Calculated properties

NZP-type CaHf4(PO4)6 by r²SCAN => electric field gradient (EFG) V_zz at calcium nuclei -4.57 ×10²¹ V/m², η of the EFG at Ca 0.00, Ca NQCC (absolute value) 4.51 MHz, frequency of the uppermost Ca NQR line 0.967 MHz, electric field gradient (EFG) V_zz at phosphorus nuclei -1.13 ×10²¹ V/m², η of the EFG at P 0.75
SrTb2Fe2O7 (P42/mnm) by r²SCAN+U => electric field gradient (EFG) V_zz at strontium nuclei -6.56 ×10²¹ V/m², η of the EFG at Sr 0.29, Sr NQCC (absolute value) 48.3 MHz, frequency of the uppermost Sr NQR line 8.00 MHz, electric field gradient (EFG) V_zz at iron nuclei 3.19 ×10²¹ V/m², η of the EFG at Fe 0.38
LiAgCaBr4 (Imma) by r²SCAN+rVV10 => electric field gradient (EFG) V_zz at lithium nuclei 0.039 ×10²¹ V/m², η of the EFG at Li 0.22, Li NQCC (absolute value) 0.038 MHz, frequency of the uppermost Li NQR line 0.019 MHz, electric field gradient (EFG) V_zz at silver nuclei -5.93 ×10²¹ V/m², η of the EFG at Ag 0.40
Tm3PbC (Pm-3m) by r²SCAN => electric field gradient (EFG) V_zz at lead nuclei 0.00 ×10²¹ V/m², electric field gradient (EFG) V_zz at carbon nuclei 0.00 ×10²¹ V/m²
La2NiSb4 (P-4m2) by r²SCAN+rVV10 => electric field gradient (EFG) V_zz at lanthanum nuclei 1.01 ×10²¹ V/m², η of the EFG at La 0.82, La NQCC (absolute value) 5.04 MHz, frequency of the uppermost La NQR line 1.00 MHz, electric field gradient (EFG) V_zz at nickel nuclei 0.79 ×10²¹ V/m², η of the EFG at Ni 0.00
Fr2NaI (P4/mmm) by r²SCAN+rVV10 => electric field gradient (EFG) V_zz at iodine nuclei 2.49 ×10²¹ V/m², η of the EFG at I 0.00, I NQCC (absolute value) 41.4 MHz, frequency of the uppermost I NQR line 12.4 MHz
Rb2NaAuF6 (I4/m) by r²SCAN => electric field gradient (EFG) V_zz at rubidium nuclei 2.64 ×10²¹ V/m², η of the EFG at Rb 0.00, Rb NQCC (absolute value) 8.54 MHz, frequency of the uppermost Rb NQR line 4.27 MHz, electric field gradient (EFG) V_zz at sodium nuclei -1.86 ×10²¹ V/m², η of the EFG at Na 0.00
Ba2Cd2As2O (P6_3/mmc) by r²SCAN+rVV10 => electric field gradient (EFG) V_zz at oxygen nuclei 9.37 ×10²¹ V/m², η of the EFG at O 0.00, O NQCC (absolute value) 5.80 MHz, frequency of the uppermost O NQR line 1.74 MHz
LiSc5S8 (F-43m) by r²SCAN => electric field gradient (EFG) V_zz at lithium nuclei 0.00 ×10²¹ V/m²
YSc2Ag4Si4 (Immm) by r²SCAN => electric field gradient (EFG) V_zz at silver nuclei -3.00 ×10²¹ V/m², η of the EFG at Ag 0.18
Pd3Bi2Sb2 (C2/m) by r²SCAN => electric field gradient (EFG) V_zz at bismuth nuclei 25.6 ×10²¹ V/m², η of the EFG at Bi 0.24, Bi NQCC (absolute value) 261 MHz, frequency of the uppermost Bi NQR line 43.3 MHz, electric field gradient (EFG) V_zz at antimony nuclei 15.3 ×10²¹ V/m², η of the EFG at Sb 0.93
NaLiIn2Te4 (I-4) by r²SCAN+rVV10 => electric field gradient (EFG) V_zz at sodium nuclei 0.37 ×10²¹ V/m², η of the EFG at Na 0.00, Na NQCC (absolute value) 0.940 MHz, frequency of the uppermost Na NQR line 0.470 MHz, electric field gradient (EFG) V_zz at lithium nuclei 0.069 ×10²¹ V/m², η of the EFG at Li 0.00
Sr2ZnPdO5 (Cmc2_1) by r²SCAN => electric field gradient (EFG) V_zz at zinc nuclei 12.8 ×10²¹ V/m², η of the EFG at Zn 0.36, Zn NQCC (absolute value) 37.9 MHz, frequency of the uppermost Zn NQR line 11.1 MHz
KTaWO6 (Ima2) by r²SCAN => electric field gradient (EFG) V_zz at potassium nuclei 2.16 ×10²¹ V/m², η of the EFG at K 0.16, K NQCC (absolute value) 3.15 MHz, frequency of the uppermost K NQR line 1.58 MHz, electric field gradient (EFG) V_zz at tantalum nuclei -9.83 ×10²¹ V/m², η of the EFG at Ta 0.53
Sc3Ag2Zn (P4/mmm) by r²SCAN => electric field gradient (EFG) V_zz at silver nuclei -0.70 ×10²¹ V/m², η of the EFG at Ag 0.00, electric field gradient (EFG) V_zz at zinc nuclei 0.27 ×10²¹ V/m², η of the EFG at Zn 0.00, Zn NQCC (absolute value) 0.797 MHz, frequency of the uppermost Zn NQR line 0.239 MHz
Sr3Au4Al2 (C2/m) by r²SCAN => electric field gradient (EFG) V_zz at aluminum nuclei 1.73 ×10²¹ V/m², η of the EFG at Al 0.45, Al NQCC (absolute value) 6.14 MHz, frequency of the uppermost Al NQR line 1.77 MHz